Crystal; Space group; System; Theory; Remark; Result
amorphous SiO2 slab bearing 4.1 OH per square nanometer of surface; -; band of the O-H stretch of hydrogen-bonded OH bonded to Si (one mode per cell) at the reacting site before the step O-H* + (O)2HfCl2* → (O)3HfCl* + HCl (earlier: HfCl4 binds at O-H and loses Cl as HCl, then the grafted group loses Cl as HCl to another O-H), lateral cell size 1.5 nm²; PBEsol; one small patch, and a learned potential made the glass; ⟨d⟩ of the stretching bonds 0.986 Å
gas-phase dissociation iPr-fmd → (CH3)2CHNCHNC(CH3)2 + H; -; parent molecule: the neutral radical of the N,N'-diisopropylformamidinato ligand; r2SCAN-D4//ωB97X-D3(BJ); not checked against measurements; BDE at 0 K 1.56 eV
amorphous indium gallium oxide with an atomic In:Ga ratio of 3:1; -; O atom (bonded to 3 In at 2.02 to 2.11 Å), no defects, quench #2; r2SCAN; "such values missed their lab check; a learned potential made the glass"; "NQCC C_Q for ¹⁷O 4.97 MHz; EFG asymmetry parameter η 0.77"
interstitial O2 molecule in amorphous In-Ga-Zn oxide (In:Ga:Zn = 1:1:2); -; charge -2, as a peroxide ion, with O bonded to Ga at 2.13 Å, In at 2.26 Å, and O bonded to Zn at 2.07 Å, In at 2.19 Å, Zn at 2.24 Å; r2SCAN; a learned potential made the glass; "interatomic distance in the O–O bond 1.481 Å; wavenumber of the highest harmonic normal mode of the defect in a frozen host 875 cm⁻¹; avg. Bader charge per atom of that O -0.71 e"
gas-phase dissociative electron attachment e⁻ + MoO2MeCl → MoO2Me⁻ + Cl; -; -; ωB97M-V//ωB97X-D3(BJ); "not checked against measurements; a ground state's spin is unsure"; thermochemical threshold at 0 K 2.47 eV
m-hafnium dioxide; -; lutetium substituting for hafnium next to carbon substituting for oxygen, charge +2, at a 3-fold site of O, C1 symmetry, local vibrational mode: the 2nd highest of 2, mainly a stretch of O-C; HSE06 at r2SCAN's lattice; its lab check passed, but had no case like this; ω_harm 958 cm⁻¹
cod adsorbed on Al/Ir-terminated IrAl(110); -; cod: 1,5-cyclooctadiene; rev-vdW-DF2; this method missed its lab check; "chemisorption or physisorption energy (negative if bound) -1.85 eV; ΔEf [CH4(g)/H2(g) reference] 6.33 eV"
amorphous Ga-Zn oxide (Ga:Zn = 1:2); -; "Zn atom (bonded to 4 O; 3.31 Å from the defect) at an O vacancy (charge 0; the missing O was bonded to 2 Ga and 2 Zn; nearest metals Ga at 1.6 Å, Ga at 1.7 Å, Zn at 2.6 Å, Zn at 2.8 Å and Zn at 3.3 Å)"; LAK on r2SCAN geometries; "such values missed their lab check; a learned potential made the glass; includes a lasting rearrangement of the glass"; electric quadrupole interaction constant C_Q(⁶⁷Zn) 24.2 MHz
clean ruthenium (0001) surface; -; "HfCl4 adsorbed on a full inhibitor layer of hexafluoroacetylacetone (enol) (bound by Hhfac → C5HO2F6* + ½ H2; 2.5 per nm²), lateral cell area: 1.57 nm²"; optB88-vdW//r2SCAN+rVV10; not checked against measurements; non-dissociative adsorption energy (negative if bound) -0.49 eV
amorphous In-Ga-Zn-O (In:Ga:Zn = 1:3:2); -; "O atom (neighbours Ga at 1.85 Å (which has 4 O), Ga at 1.85 Å (4 O), Zn at 1.89 Å (3 O); 2.84 Å from the defect) at an O vacancy (charge 0; the missing O was bonded to 2 Ga and 1 Zn; nearest metals Ga at 1.5 Å, Ga at 1.8 Å, Zn at 2.7 Å, Ga at 3.4 Å and Zn at 3.5 Å)"; HSE06 on r2SCAN geometries; "such values missed their lab check; a learned potential made the glass"; "NQCC C_Q for ¹⁷O 5.75 MHz; EFG asymmetry parameter η 0.23"
amorphous InGaZnO4 quenched at 3 K/ps; -; O atom (bonded to 1 Ga and 3 Zn at 1.81 to 2.09 Å), no defects, quench #2; LAK on r2SCAN geometries; "such values missed their lab check; a learned potential made the glass; the sign means little, as η is near 1"; NQCC C_Q for ¹⁷O 3.00 MHz
the second transition state in the aqueous cleavage of the Si-O bond of SiF3-OSiH3 (a cluster model of SiO2) by HF with H3PO4; -; "3 further explicit waters, etchant at 1 mol/L, its parts already together, associative path; at this point: Si-O forms"; B3LYP-D4/C-PCM; -; "Si–O distance to the leaving group 1.698 Å; imag. freq. (abs. value) 56 cm⁻¹; internuclear distance of the nascent Si–O bond 2.828 Å; attack angle relative to the bond to the leaving group 75 °"
*BCl3 → *BCl2 + *Cl on Mo(321) predosed with boron to 23.4 atoms nm⁻²; -; simulation cell of 1.11 nm² in the surface plane; optB88-vdW//rev-vdW-DF2; "the same calculation in rev-vdW-DF2 missed its lab check on clean surfaces' barriers; the layer has a lower arrangement that the search missed; the saddle has no imaginary mode on a rigid slab; the surface itself rearranges; counts from the reactant's rearranged layer"; Ea,app (from the gas-phase reactant) -0.78 eV
cubic aluminium; Fm-3m; Cu_Al-N_i pair, 4.36 Å pair in a 108-site cell, 1 host atom common to both first shells, N–Al coordination number 4; r2SCAN; -; shortest nitrogen-aluminum distance 1.85 Å
Ir(PF3)2⁺ → Ir(PF3)⁺ + PF3 (gas phase); -; -; ωB97M-V//ωB97X-D3(BJ); "not checked against measurements; far from the other functionals; includes a large, rough spin-orbit shift"; energy of dissociation at 0 K 2.03 eV
the gas-phase reaction ZnH(tBu) → ZnH + tBu; -; -; a collision-limit estimate on ωB97M-V//PBE0-D3(BJ); not checked against measurements; "log10 k∞ (s⁻¹), upper bound, 200 °C -8.5; log10 k∞ (s⁻¹), upper bound, 300 °C -3.8; log10 k∞ (s⁻¹), upper bound, 400 °C -0.5"